{"compound": "MoPt2-type Ni2V(100)", "system": "3.7 Å film", "method": "PET-OMat-S (machine-learned potential)", "surface energy per unit area [J/m²]": 2.60}
{"compound": "orthorhombic Ti3CN2(001)", "space_group": "Immm, #71", "system": "4.5 Å film", "method": "DFT (PBEsol)", "surface energy per unit area [J/m²]": 3.12}
{"compound": "Cu3Au-type Pt3V(111)", "system": "8.9 Å film", "method": "DFT (PBE)", "remark": "doubtful: it includes the strain energy of another functional's geometry", "surface energy per unit area [J/m²]": 1.62}
{"compound": "orthorhombic ordered HgSe0.4Te0.6(100)", "space_group": "Imm2, #44", "system": "9.2 Å film", "method": "PET-OMat-S (machine-learned potential)", "surface energy per unit area [J/m²]": 0.09}
{"compound": "Zn3O2S", "space_group": "Imm2", "system": "(100) surface, 6.9 Å film", "method": "PBE+D3(BJ)", "surface energy per unit area [J/m²]": 0.81}
{"compound": "monoclinic BiNaO2(001)", "space_group": "C2/c, #15", "system": "7.2 Å film", "method": "DFT (PBE)", "surface energy per unit area [J/m²]": 0.35}
{"compound": "monoclinic BiAgO2(010)", "space_group": "C2/m, #12", "system": "7.1 Å film", "method": "PET-OMat-S (machine-learned potential)", "surface energy per unit area [J/m²]": 0.23}
{"compound": "rock-salt TiN", "space_group": "Fm-3m", "system": "(110) surface, 7.5 Å film", "method": "PET-OMAD-S (machine-learned potential)", "surface energy per unit area [J/m²]": 3.04}
{"compound": "W4BO", "space_group": "I-4m2", "system": "(100) surface, 8.7 Å film", "method": "DFT (PBE)", "surface energy per unit area [J/m²]": 1.98}
{"compound": "monoclinic ZnGeN2(010)", "space_group": "P21/c, #14", "system": "15.9 Å film", "method": "MACE-MPA-0 (machine-learned potential)", "surface energy per unit area [J/m²]": 1.28}
{"compound": "B1 LiCl(001)", "system": "7.7 Å film", "method": "PET-OMat-S (machine-learned potential)", "surface energy per unit area [J/m²]": 0.13}
{"compound": "tetragonal InScYN3(110)", "space_group": "I4mm, #107", "system": "7.1 Å film", "method": "PET-MAD-S 1.6+D3(BJ) (machine-learned potential)", "surface energy per unit area [J/m²]": 1.32}
{"compound": "cubic Li2S(110)", "system": "10.1 Å film", "method": "r2SCAN meta-GGA", "surface energy per unit area [J/m²]": 0.60}
{"compound": "delafossite CuYO2(11-20)", "space_group": "R-3m, #166", "system": "7.0 Å film", "method": "MACE-MPA-0 (machine-learned potential)", "surface energy per unit area [J/m²]": 0.93}
{"compound": "trigonal NiFe2(0001)", "space_group": "P-3m1, #164", "system": "9.7 Å film", "method": "DFT (PBEsol)", "surface energy per unit area [J/m²]": 2.58}
{"compound": "LiCoO2", "space_group": "P63mc", "system": "(11-20) surface, 4.3 Å film", "method": "revTPSS", "remark": "doubtful: it includes the strain energy of another functional's geometry", "surface energy per unit area [J/m²]": 2.30}
{"compound": "rhombohedral PdFe(11-20)", "space_group": "R-3m, #166", "system": "8.0 Å film", "method": "MACE-MPA-0 (machine-learned potential)", "surface energy per unit area [J/m²]": 1.68}
{"compound": "scheelite-type NaO4I(001)", "space_group": "I41/a, #88", "system": "8.5 Å film", "method": "DFT-LDA", "surface energy per unit area [J/m²]": 0.35}
{"compound": "C11b WSi2(001)", "system": "7.9 Å film", "method": "PET-OMat-S (machine-learned potential)", "surface energy per unit area [J/m²]": 2.27}
{"compound": "TiGeO4", "space_group": "Cmmm", "system": "(010) surface, 12.9 Å film", "method": "SevenNet-0 (machine-learned potential)", "surface energy per unit area [J/m²]": 0.65}
{"compound": "orthorhombic NiCoGeSi(010)", "space_group": "Pmn21, #31", "system": "5.3 Å film", "method": "PET-OMat-S (machine-learned potential)", "surface energy per unit area [J/m²]": 1.80}
{"compound": "cubic Ga6MnLa2(111)", "space_group": "Fm-3m, #225", "system": "5.1 Å film", "method": "MACE-MPA-0 (machine-learned potential)", "surface energy per unit area [J/m²]": 0.98}
{"compound": "tetragonal Ni2Fe3(110)", "space_group": "I4/mmm, #139", "system": "5.3 Å film", "method": "r2SCAN meta-GGA", "remark": "doubtful: it includes the strain energy of another functional's geometry", "surface energy per unit area [J/m²]": 2.54}
{"compound": "trigonal SnMg2S3(10-10)", "space_group": "P-3m1, #164", "system": "9.8 Å film", "method": "optB86b-vdW", "remark": "doubtful: it includes the strain energy of another functional's geometry", "surface energy per unit area [J/m²]": 0.91}
{"compound": "tetragonal TaSiAs(100)", "space_group": "P4/nmm, #129", "system": "3.5 Å film", "method": "DFT (PBEsol)", "surface energy per unit area [J/m²]": 1.77}
{"compound": "orthorhombic NiZrSi2(100)", "space_group": "Pmn21, #31", "system": "5.8 Å film", "method": "PET-OMat-S (machine-learned potential)", "surface energy per unit area [J/m²]": 1.40}
{"compound": "face-centered cubic Ir(110)", "system": "6.8 Å film", "method": "DFT (PBE)", "surface energy per unit area [J/m²]": 2.85}
{"compound": "rhombohedral CdSiAs2(11-20)", "space_group": "R3m, #160", "system": "8.2 Å film", "method": "DFT (PBEsol)", "surface energy per unit area [J/m²]": 0.30}
{"compound": "tetragonal NiFeMn2(110)", "space_group": "P4/mmm, #123", "system": "8.0 Å film", "method": "MEAM (force field)", "surface energy per unit area [J/m²]": 1.42}
{"compound": "orthorhombic TaTiSi4(010)", "space_group": "Amm2, #38", "system": "3.5 Å film", "method": "DFT (PBE)", "remark": "doubtful: it includes the strain energy of another functional's geometry", "surface energy per unit area [J/m²]": 2.02}
{"compound": "cubic Ti(110)", "space_group": "Fm-3m, #225", "system": "17.2 Å film", "method": "DFT (PBE)", "remark": "doubtful: it includes the strain energy of another functional's geometry", "surface energy per unit area [J/m²]": 1.86, "lab value": "Ti (phase not stated): mean surface energy = 1.69 J/m² (at the melting point)"}
{"compound": "wurtzite BN(10-10)", "system": "6.6 Å film", "method": "DFT (PBE)", "surface energy per unit area [J/m²]": -0.62}